DFT results

1. KHBr2 (I4/mcm): TASK effective mass of electrons 1.32 m0
2. Ti3Ge2(100) (P4/mbm), 13.5 Å thin film: optB86b-vdW calculated energy band gap 0.00 eV
3. Al5Cu7Ti (C2), Zn-for-Al substitution (Zn_Al) (next to 6 Cu), substituted fraction x = 1/10: r2SCAN+D3(BJ)-ATM substitution energy E_sub 0.52 eV
4. VRbBr3, thin (10-10)-oriented layer, with a thickness of about 13 Å: BEEF-vdW highest spin moment of any atom 2.643 Bohr magnetons
5. K3H2F(100) (Immm), 7.7 Å thin film: r2SCAN+rVV10 calculated direct gap Eg,dir 3.447 eV
6. Tl3PO4 (P6_3): TASK calculated energy band gap 4.55 eV
7. ordered Ga0.2Al0.8N(100) (I-4), 10.4 Å thin film: PBEsol+D3(BJ) CBM depth below vacuum 4.99 eV
8. PdFe2Nb8Sb4 (C2), Mo-for-Nb substitution (Mo_Nb), substituted fraction x = 1/16: DFT-r2SCAN substitution energy E_sub 0.73 eV